First-principles data

* MgZn2Se2Te (space group Imm2): HISS computed direct gap E_g,dir 2.534 eV
* TiAl₇ (space group P2/m), zirconium incorporated on the titanium sublattice (Zr_Ti), substitution level 1/4: r2SCAN substitution energy 0.02 eV
* Zr₄Au₃In (space group P4/mmm), neutral antisite zirconium on the indium sublattice (Zr_In), simulation box of 32 atoms: r²SCAN+SOC D(E) averaged from about 0.4 eV below to about 0.4 eV above E_F 0.952 states/eV per atom
* Pd2Ni3PtSi4 (space group Amm2): PET-OMat-S (machine-learned potential) atomic volume 12.9 A^3/atom
* Cs₂NbOCl₅ (space group I4mm): HSE06 unit-cell parameter a 7.251 Å, lattice parameter c 10.95 Å
* V₁₀Mn (space group C2/m): PBEsol compression modulus 207 GPa
* SrZnOTe (space group P63mc), (11-20) surface, 6.2 Å film: PBEsol electron affinity χ 2.36 eV
* WMo₂CrN₄ (space group P3m1), carbon incorporated on the nitrogen sublattice (C_N) (site 5 of 8), dopant: C, 12.5%: HISS (remark: doubtful: the average over energy may be far from the value at the Fermi level itself, and can even change the other way) D(E) averaged from about 0.4 eV below to about 0.4 eV above E_F 0.244 states/eV per atom
* In₂AlSb₃ (space group Cmc2₁): HSE06 D(E) averaged from about 0.4 eV below to about 0.4 eV above E_F 0.287 states/eV per atom
* K₂NaFeO₃ (space group Cmme), arsenic incorporated on the oxygen sublattice (As_O) (next to 1 Fe), substitution level 1/12: HSE06 computed largest spacing between adjacent energy levels near the Fermi level 1.229 eV, computed energy gap between occupied and unoccupied states 1.229 eV, total magnetization of the cell 1 Bohr magnetons, highest spin moment of any atom 3.867 Bohr magnetons
* Rb2PtC4N4 (space group Imma), As substituting for N (2-fold site), 1 in 16: B1WC computed largest spacing between adjacent energy levels near the Fermi level 3.355 eV, computed energy gap between occupied and unoccupied states 3.355 eV
* BaSr₂Zn (space group P4mm): PBEsol D(E) averaged from about 0.4 eV below to about 0.4 eV above E_F 1.050 states/eV per atom
* Nb₅S₂ (space group P-1): HSE06 D(E) averaged from about 0.4 eV below to about 0.4 eV above E_F 0.540 states/eV per atom
* Hf₂VC₃(110) slab (space group I4/mmm), 9.0 Å slab: HSE06 computed band-gap energy 0.00 eV
* BaCaCdPBi (space group Cmc2₁): SevenNet-0 (machine-learned potential) compression modulus 31 GPa
* TaTi2SiC4 (space group P3m1): r2SCAN formation energy from the elements -0.24 eV atom⁻¹